NiNa4O4 (No. 12) by r2SCAN meta-GGA => N(E) within ~0.2 eV of EF 0.295 states/eV per atom, spin polarization near EF -97.46 %, max. atomic spin moment ms 0.957 μB